{"formula": "Zr4Cu2N", "sg": "Fd-3m", "xc": "r2SCAN", "computed bandgap [eV]": 0.0}
{"formula": "CaPd4Si2", "sg": "P42/mnm", "case": "(100)-oriented surface", "xc": "r2SCAN", "surface formation energy [J m⁻²]": 1.4}
{"formula": "MgB7", "sg": "Imma", "xc": "r²SCAN+rVV10", "rigidity modulus [GPa]": 196, "elastic modulus [GPa]": 439}
{"formula": "TiMnFe4", "sg": "F-43m", "case": "(100)-oriented surface", "xc": "r2SCAN", "WF [eV]": 4.1}
{"formula": "KZn4Sb3O12", "sg": "R3", "xc": "r2SCAN", "bulk elastic modulus [GPa]": 127}
{"formula": "ordered In0.125Ga0.875Sb", "sg": "F-43m", "xc": "QSGW with the vertex", "vertex-corrected QSGW band gap [eV]": 0.70}
{"formula": "Ba5Zn2", "sg": "C2/c", "xc": "r²SCAN+rVV10", "elongation ratio of the Wulff shape": 1.01, "ECS flatness": 1.02, "Wulff area ratio A_{hkl}/A_total for the dominant form [%]": 14, "weighted surface energy of the Wulff shape [J m⁻²]": 0.46, "formation energy of a 5 nm nanoparticle [eV/atom]": 0.086, "degree of sphericity of the equilibrium crystal habit": 0.96}
{"formula": "Li2Ca3Zn2P4", "sg": "C2/m", "xc": "HSE06", "computed minimum vertical gap between the valence and conduction bands [eV]": 1.79}
{"formula": "Cs2SiCl6", "sg": "Fm-3m", "xc": "r²SCAN+rVV10", "ρ [g/cc]": 3.28, "ΔE vs. competing phases [meV per atom]": -15, "cohesive energy of the solid [eV/atom]": 3.47}
{"formula": "Cs3CaCu4(SO4)8", "sg": "P1", "xc": "r²SCAN+U, from the elastic constants", "S-wave velocity VS of the polycrystalline aggregate [km/s]": 2.10, "Debye temperature θD calculated from elastic constants [K]": 277}
{"formula": "TaFe", "sg": "R-3m", "xc": "r2SCAN", "total magnetic moment per atom [μ_B/atom]": 0.0}
{"formula": "AlV2O4", "sg": "Fd-3m", "xc": "r2SCAN", "bulk elastic modulus [GPa]": 217}
{"formula": "SnSbTe3", "sg": "P21/m", "xc": "r²SCAN+rVV10", "V/N [Å^3/atom]": 32}
{"formula": "Fe5AlSi4", "sg": "P21", "xc": "r2SCAN", "total magnetic moment per atom [μ_B/atom]": 0.6}
{"formula": "Fe6AlGe", "sg": "R-3m", "case": "(11-23) surface", "xc": "r2SCAN", "surface formation energy [J m⁻²]": 2.0}
{"formula": "LaPt2Ge2", "sg": "P21/c", "case": "(21-2)-oriented surface", "xc": "r2SCAN", "WF [eV]": 4.0}
{"formula": "ferruccite (NaBF4)", "sg": "Cmcm", "xc": "r²SCAN+rVV10", "total magnetic moment per atom [μ_B/atom]": 0.0}
{"formula": "SiBr2F2", "sg": "C2/c", "xc": "r²SCAN+rVV10", "V/N [Å^3/atom]": 24}
{"formula": "SnSi2O6", "sg": "C2/c", "case": "interstitial cobalt atom (Co_i)", "xc": "the study of a defect (r²SCAN, against HSE06's band edges)", "defect formation energy for a midgap Fermi level, minimized over the allowed atomic chemical potentials [eV]": 0.09, "interstitial E_f at EF = Eg/2 (elemental chemical potential) [eV]": 0.09}
{"formula": "Ta4FeGa", "sg": "P4/mcc", "xc": "r2SCAN", "average vacancy-set energy [eV]": 3.09}
{"formula": "RuCd8Sn7Sb8As8", "sg": "P1", "xc": "r²SCAN+rVV10", "ρ [g/cc]": 5.82, "ΔE vs. competing phases [meV per atom]": 80, "cohesive energy of the solid [eV/atom]": 2.83}
{"formula": "LiPtBi", "sg": "F-43m", "case": "neutral platinum vacancy (VPt), Pt-rich", "xc": "r2SCAN", "energy of formation [eV]": 0.8}
{"formula": "Heusler Ni2ZrGa", "case": "(110)-oriented surface", "xc": "r2SCAN", "remark": "on (110), N next to Zr, H to Ni and Zr", "NH3 dissociation barrier relative to the adsorbed molecule at the r2SCAN level [eV]": 0.83, "r2SCAN energy of NH3 fragments coadsorbed on neighboring sites [eV]": -2.20, "energy of the NH3 dissociation transition state with the r2SCAN functional [eV]": -0.419}
{"formula": "Zr2GaSb3", "sg": "P-4m2", "xc": "PBEsol", "ρ [g/cc]": 7.81, "ΔE vs. competing phases [meV per atom]": -21, "DOS(EF) [per eV per atom]": 0.35}